First-principles data

1. Cd4HgS5 (space group I-4m2), (100) surface, 4.2 Å film: DFT-PBE conduction band minimum below the vacuum level 4.08 eV
2. Ga2In3PAs4(100) surface (space group Imm2), 8.4-Å-thick slab: DFT-PBE conduction band minimum below the vacuum level 4.04 eV
3. KSbSe2 (space group P2/c), (001) surface, 12.5 Å film: DFT-PBE conduction band minimum below the vacuum level 3.67 eV
4. MgZnSe2, (11-20) film, about 8 Å thick ({110} on the underlying cubic axes), with Te for the outermost Se: DFT-PBEsol conduction band minimum below the vacuum level 3.63 eV
5. B3SbAs2(010) surface (space group Imm2), 10.5-Å-thick slab: HSEsol conduction band minimum below the vacuum level 4.51 eV
6. rock-salt NaCl (space group Fm-3m), (110) surface, 11.9 Å film: LAK conduction band minimum below the vacuum level 1.54 eV [experiment: NaCl (Fm-3m): electron affinity = 0.5 eV]
7. SbBr3 (space group C2/m), ultrathin sheet, 2-layer slab: hybrid DFT (HSE06) conduction band minimum below the vacuum level 4.11 eV
8. α-Bi2Se3, ultrathin sheet, 3-layer slab: PBE+D3 conduction band minimum below the vacuum level 5.11 eV
9. GaIn2As2Sb(010) surface (space group Imm2), 12.9-Å-thick slab: DFT (LDA) conduction band minimum below the vacuum level 4.21 eV
10. AlIn2PSb2(010) surface (space group Cm), 6.6-Å-thick slab: DFT (LDA) conduction band minimum below the vacuum level 4.86 eV
11. CsI, (110)-oriented film, thickness ≈ 10 Å, Rb substituted for the outermost Cs: DFT-PBEsol conduction band minimum below the vacuum level 2.06 eV
12. BN, ultrathin sheet: DFT-PBE conduction band minimum below the vacuum level 1.16 eV
13. Zn4SSeTe2 (space group P3m1), (11-20) surface, 10.2 Å film: DFT-PBEsol conduction band minimum below the vacuum level 3.61 eV
14. CaH2(110) surface (space group Fm-3m), 5.7-Å-thick slab: hybrid DFT (HSE06) conduction band minimum below the vacuum level 1.23 eV
15. Cd4ZnTe5 (space group R3m), (11-20) surface, 4.5 Å film: optB88-vdW conduction band minimum below the vacuum level 3.37 eV
16. InSe, sheet: DFT-PBEsol conduction band minimum below the vacuum level 4.09 eV
17. monoclinic ZrO2 (space group P21/c), (010) surface, 7.8 Å film: DFT (LDA) conduction band minimum below the vacuum level 1.80 eV [experiment: ZrO2 (phase not stated): electron affinity = 2.5 eV]
18. Janus SnSSe (space group P3m1), ultrathin sheet, 2-layer slab: PBE0@PBE (remark: doubtful) conduction band minimum below the vacuum level 5.04 eV
19. PbTe(110) surface (space group Fm-3m), 18.1-Å-thick slab: RPBE conduction band minimum below the vacuum level 3.57 eV [experiment: PbTe (cubic, Fm-3m): electron affinity = 4.6 eV (298 K)]
20. InGaSeTe (space group P3m1), sheet, 2 layers: PBEsol+D3(BJ) (remark: doubtful) conduction band minimum below the vacuum level 4.33 eV
21. W2S3Se (space group Pmn21), sheet, 2 layers: DFT (LDA) (remark: doubtful) conduction band minimum below the vacuum level 3.88 eV
22. ZrHfO4(110) surface (space group I4_1/a), 3.6-Å-thick slab: DFT-PBE conduction band minimum below the vacuum level 2.31 eV
23. ReNaO4(001) surface (space group I4_1/a), 8.7-Å-thick slab: DFT-PBEsol conduction band minimum below the vacuum level 4.55 eV
24. Ge2NPO(010) surface (space group Cc), 6.2-Å-thick slab: DFT-PBEsol conduction band minimum below the vacuum level 4.38 eV
25. MgGeN2 (space group P3m1), (11-20) surface, 8.0 Å film: DFT-PBEsol conduction band minimum below the vacuum level 4.17 eV
26. 4H-Ge(0001) surface (space group P6_3/mmc), film thickness: 6.6 Å, termination: H: r²SCAN+D3(BJ) conduction band minimum below the vacuum level 3.75 eV
27. Al3B2P5 (space group Imm2), (100) surface, 7.2 Å film: DFT-PBEsol conduction band minimum below the vacuum level 4.60 eV
28. SnGe3S5Se3, ultrathin sheet: rSCAN (remark: doubtful) conduction band minimum below the vacuum level 5.64 eV
29. SiO2 (space group Pna21), (010) surface, 14.2 Å film: DFT-PBE conduction band minimum below the vacuum level 4.29 eV [experiment: SiO2 (amorphous): electron affinity = 0.9 eV (298 K)]
30. HfSSe, neutral vacant Hf site (next to 4 S and 2 Se) in a sheet, 27-atom supercell: DFT-PBEsol (remark: doubtful) conduction band minimum below the vacuum level 4.88 eV
31. Ag2KSbTe4(100) surface (space group I-42m), 14.6-Å-thick slab: DFT-PBEsol conduction band minimum below the vacuum level 3.66 eV
32. SnWO4 (space group I41md), (110) surface, 9.5 Å film: r²SCAN+D3(BJ) conduction band minimum below the vacuum level 4.21 eV